DFT results

1. In-Ga-Zn oxide (amorphous, 10:1:1 metal atomic ratio), O atom (bonded to 4 In at 2.15 to 2.26 Å), defect-free, quenched sample 5: r2SCAN (remark: such values missed their lab check; a learned potential made the glass) C_Q (e²qQ/h) of ¹⁷O -1.37 MHz, EFG asymmetry parameter η 0.27
2. the reaction CH3C(CH2)N* → CH2C(CH2)N* + H* on Al-terminated NiAl(100): harmonic transition-state theory on RPBE//rev-vdW-DF2 log10(k1/s⁻¹), forward step, T = 200 °C 3.8, log10(k1/s⁻¹), forward step, T = 300 °C 5.3, log10(k1/s⁻¹), forward step, T = 400 °C 6.4, log10 of the reverse reaction rate per site in s⁻¹ at unit coverages and 300 °C -1.8
3. niobium trialuminide in I4/mmm, germanium diffusion by exchange with a vacancy, on Al's site, paired with a vacancy of Al: RPBE on r²SCAN geometries (remark: the same calculation in r2SCAN missed its lab check) Ea for diffusion at constant cv 0.69 eV
4. wurtzite zinc oxide in P63mc, P_O, net spin 1 μB at charge 0 and 0 μB at charge -1: r2SCAN (remark: this method missed its lab check) (0/1-) CTL above the VBM 0.99 eV, (0/1-) CTL below the CBM 0.27 eV; vs lab value: ZnO (P63mc): defect level above the valence band = 130 meV (for P, acceptor, O site), defect level above the valence band = 123 meV (for P, acceptor, photoluminescence)
5. Hf(NH2)F4* fragmentation step giving HfF4* + NH2* on a HfN(100) slab with an Hf/N mixed termination: RPBE//rev-vdW-DF2 (remark: this method puts whole depositions too far uphill) reaction energy for separately adsorbed reactants and products 1.04 eV
6. α-cristobalite SiO2(101) with a surface NH2 density of 4.9 nm⁻², surface N atom (bonded to H and Si, and to Zr of the adsorbate; accepting an H bond from N; level with the adsorbate-free surface's top heavy atom) beside the adsorbed product of the step N-H* + Zr(NMe2)4 → N-Zr(NMe2)3* + HNMe2, coverage 0.61 per nm²: PBEsol ΔSCF on r²SCAN+rVV10 geometries (remark: its lab check passed, but had no case like this; one of several forms of this termination; the surface is metastable, as it has a lower form; the product may have lower forms) N 1s core ionization energy (relative to the vacuum level of the surface with no adsorbate, calibrated using one experimental peak) 401.30 eV
7. 4H-silicon carbide in P63mc, C_i-O_i associate, 4H polytype, charge -1, Cs symmetry, local vibrational mode: the 3rd highest of 5 found about its light atoms, shared by the defect's C and O: r2SCAN (remark: may lie within the host's longitudinal optical band) KE(defect C)/KE(mode) 0.37, KE(defect O)/KE(mode) 0.37, fraction of the mode's kinetic energy on a nearby C atom (largest contribution among 3 such atoms) 0.07, fractional contribution of a nearby carbon atom to the kinetic energy of the mode (2nd highest of 3 such contributions) 0.05, fraction of the mode's kinetic energy on a nearby C atom (3rd largest contribution among 3 such atoms) 0.05, angle between the c axis and the displacement of the defect C atom 28 °
8. monoclinic hafnium oxide, N_O-S_O associate, charge 0, spin 1/2, on the O site with 4 Hf at a mean 2.20 Å and the O site with 3 Hf at a mean 2.08 Å, about C1 symmetry, nucleus: S with 5 Hf at 2.43 to 3.07 Å, 1 N at 2.49 Å and 3 O at 2.62 to 2.72 Å, part of the defect, 2.49 Å from the atom with the most spin: HSE06 (remark: this charge is never the stable one) CQ(³³S) -18.9 MHz, EFG asymmetry parameter η 0.44, atomic spin population (Voronoi partitioning) 0.380 electrons, PAW-sphere s spin population of the atom 0.018 electrons, p-projected spin magnetization within the atom's PAW sphere 0.252 electrons, integrated d spin density inside the atomic PAW sphere 0.003 electrons
9. amorphous GeO2 with one added Ni atom, charge +2, Fermi level at mid-gap, mean over cells' lowest sites: HSE06 on r²SCAN geometries (remark: not checked against measurements; a learned potential made the glass) solution energy with a gas-phase Ni atom as reference -4.32 eV
10. elementary step CHCF* + * → CCF* + H* on Ir(100): rev-vdW-DF2 breaking C-H bond distance at the TS 1.51 Å, modulus of the imaginary harmonic frequency of the transition structure on a rigid slab 868 cm⁻¹, net Bader charge of the adsorbate at the transition state -0.45 e, ZPE correction to the forward barrier -0.15 eV
11. initial complex formed between Sc(NH2)Br2 and NH3 in the gas phase before protolytic cleavage to Sc(NH2)2Br and HBr, singlet: ωB97X-D3(BJ) H–Br distance (bond formed in the reaction) 3.25 Å, H–Br Mayer BO (bond made in the reaction) 0.00
12. HfOF2 (amorphous), reaction Hf* + 4 F* + C2H6(g) → Hf vacancy + HfF3(C2H5)(g) + HF(g) at a top Hf atom (originally bonded to 6 F), 1.39 nm² cell: ωB97M-V//r²SCAN+rVV10 (remark: r2SCAN+rVV10 missed its lab check on which materials etch; one site of one small amorphous model) ΔE_overall per atom removed 5.36 eV
13. Hf0.5Zr0.5O2:(Y,Mo) in the polar Pca2₁ phase, on 12.5% and 6.25% of cation sites respectively, stress-free, one quasi-random Hf13Zr13Y4Mo2O64 cell, lowest unconstrained path found for polarization reversal in 32 formula units: r²SCAN+rVV10 (remark: the saddle is unconfirmed) average volume per cation in the transition-state structure 34.50 Å³, calculated band-gap energy (at the transition state) 2.26 eV
14. In-Ga-Zn oxide (amorphous, 2:1:1 metal atomic ratio), In atom (bonded to 5 O; 2.60 Å from the defect) at interstitial H (charge -1; as H on metal; nearest metals Ga at 1.6 Å, In at 2.6 Å, Ga at 2.7 Å, Zn at 2.7 Å and Ga at 2.8 Å): r2SCAN (remark: not checked against measurements; a learned potential made the glass; usually not the lowest form at this charge; without the cell's charged background, about 0.2 eV higher per unit of positive charge; with the core hole its sign may differ) In 1s binding energy shift in the initial-state approximation, relative to the In mean in the pristine film 0.37 eV, In 1s binding energy shift in the initial-state approximation, relative to the same atom without the defect -0.02 eV
15. interstitial H near the interface of SiO2 on Si0.75Ge0.25(110) strained to Si, 9.5 Å into the Si0.75Ge0.25 from interface 2, bonded to 2 Si at charge +1, bonded to 1 Si at charge -1: HSE06 (remark: one site in one model) net spin magnetic moment in charge state -1 0.00 μB, minimum bond length at the H atom (H–Si bond), charge state -1 1.641 Å, Q(H) from IAO analysis, charge state -1 -0.23 e
16. O dangling bond (backed by two Hf) near the interface of amorphous HfO2 on monolayer MoS2, 1.2 Å into the amorphous HfO2 from interface 2: HSE06+D3(BJ) (remark: one site in one model; the defect moves or rebonds away from this site; this method missed its lab check) E(+1/-1) − Ev, 1L-MoS2 0.59 eV
17. gallium zinc oxide (amorphous, 2 Ga per 1 Zn), Ga atom (bonded to 4 O; 3.68 Å from the defect) at interstitial H (charge +1; as a hydroxyl; nearest metals Ga at 2.4 Å, Ga at 2.6 Å, Zn at 2.6 Å, Ga at 2.6 Å and Zn at 3.2 Å): LAK on r²SCAN geometries (remark: such values missed their lab check; a learned potential made the glass) ⁷¹Ga quadrupolar coupling constant C_Q 12.3 MHz
18. HF2⁻-induced splitting of Sn(OH)3-OSn(OH)3 (SnO2 model cluster) at its Sn–O bond under aqueous conditions, 4 further explicit waters, etchant at 1 mol/L, a path on which the metal first binds the new group: ωB97M-V/C-PCM//B3LYP-D4 (remark: this method missed its lab check; includes the metal's uptake of water; the metal may hold too few waters; forms with a further bridge, which can be much lower, were left out) G(reactant complex) − G(separated reactants) at 25 °C -114.1 kJ/mol, G_rel of the Sn–F bond-forming, H-transfer transition state TS1 (25 °C, zero at separated reactants) -92.6 kJ/mol, ΔG for forming the first intermediate, with the bond unbroken and a new non-water ligand on the metal, from the separate reactants at 25 °C -156.4 kJ/mol, Gibbs free energy of TS2 (Sn–F bond formation with H transfer) relative to the separated reactants at 25 °C -121.2 kJ/mol, ΔG of the second intermediate vs. separated reactants (bond intact, new ligand other than H2O on the metal, 25 °C) -176.0 kJ/mol, ΔG(separated reactants → Sn-O cleavage TS3) at 25 °C -126.2 kJ/mol
19. Ga2O3 in the amorphous state, reaction Ga-O + H2S → Ga-SH + H-O of one molecule with one Ga-O bond, at one 1.88 Å bond picked as typical, with the attacked Ga bonded to 4 O, and the leaving O to 3 Ga at angles of 123° and 136° to the bond: r²SCAN+rVV10 (remark: a learned potential made the glass; other bonds change too; the molecule falls apart with no barrier; includes a lasting rearrangement of the glass) ZPE(products) − ZPE(free reactant molecule) − ZPE(empty glass) 0.20 eV
20. copper in Fm-3m, antimony atoms randomly occupying copper lattice sites, 12.0 per 100 lattice sites: LDA on PBEsol geometries (remark: the lattice partly rebuilt itself on relaxing; a cell changed shape, which a film might not allow) DOS at EF 0.30 states/(eV atom)
21. pentatitanium trisilicide in P63/mcm, sulfur hopping between interstitial positions, at the highest saddle for diffusion in three dimensions, S next to 2 Si and 5 Ti, host Si displaced off the lattice sites: r2SCAN lower S vibrational frequency ħω normal to the jump path in a rigid host lattice 41 meV, energy ħω of the higher of the two S modes transverse to the diffusion path (frozen lattice) 60 meV
22. one Ni adatom on strained Co(0001) (εxx = εyy = +1.5%): transition-state theory on r²SCAN+rVV10 with RPBE's prefactor (remark: not checked against measurements; only a scale, as the barrier is under 3 kT) Γ_hop per path in the easiest direction at 25 °C 3.3e+11 s⁻¹, Γ_hop per path in the easiest direction at 100 °C 5e+11 s⁻¹, Γ_hop per path in the easiest direction at 250 °C 8.1e+11 s⁻¹, Γ_hop per path in the easiest direction at 400 °C 1.1e+12 s⁻¹
23. reactant complex of the gas-phase reaction Hf(MeCp)2(CH3)2 + SiF(OH)(OSiH3)2 → Hf(OSiF(OSiH3)2)(MeCp)2(CH3) + CH4, singlet; second reactant: a molecular model of a silanol beside a fluoride; surface modeled: silica: ωB97X-D3(BJ) H–C distance (bond formed in the reaction) 2.11 Å, H–C Mayer BO (bond made in the reaction) 0.11
24. Ge(110), with one H on each top Ge atom, etch step (*Ge)(*GeH)2GeH + N2O(g) → (*GeH)2GeH-O-*Ge + N2(g) (N2O inserting O into the Ge-Ge back bond), 1.36 nm² cell: transition-state theory on r²SCAN+rVV10 (remark: this method missed its lab check on barriers) log base 10 of the number of barrier crossings per second per open site from the gas at 25 °C and 1 Torr -32.5, log base 10 of the number of barrier crossings per second per open site from the gas at 250 °C and 1 Torr -17.0, log base 10 of the number of barrier crossings per second per open site from the gas at 600 °C and 1 Torr -8.6, log10 of the rate constant in s⁻¹ for passage from the adsorbed state through the TS at 25 °C -25.2